First-principles data

Calculations on the (110) surface of YbCd (Pm-3m) (ending in YbCd over YbCd) with r2SCAN meta-GGA yield a surface energy σ of 0.84 J/m2.

With r2SCAN meta-GGA, we obtain for the (111) Cu3Au-type Ir₃Zr surface (Ir3Zr termination above Ir3Zr) a surface energy σ of 2.59 J/m2.

With r2SCAN+U, we obtain for the (101̄4) MnZnO₃ surface (R3̄, no. 148) (O termination above 2 O) a surface energy σ of 1.27 J/m2.

Calculations on the (101) W₅Ge₃ surface (I4/mcm, no. 140) (W termination above Ge) with r2SCAN meta-GGA yield a surface energy σ of 1.56 J/m2.